monoclinic zirconium dioxide, Mo_{Zr}, spin state with total moment 2 μB for defect charge 0 and 3 μB for defect charge -1 by hybrid DFT (HSE06) (remark: the host also self-traps holes; from an extrapolated curve; such barriers missed their lab check, and real ones can be far lower) => hole capture barrier E_b (classical, CCD, initial charge state q = -1) 2.01 eV
gas-phase reaction SiH3(OSiMe3) → SiH2 + SiMe3(OH) by transition-state theory on ωB97M(2)//PBE0-D3(BJ) (remark: not checked against measurements) => log10 of the HPL rate constant k∞ in s⁻¹ at 200 °C -24.1, log10 of the HPL rate constant k∞ in s⁻¹ at 300 °C -17.5, log10 of the HPL rate constant k∞ in s⁻¹ at 400 °C -12.9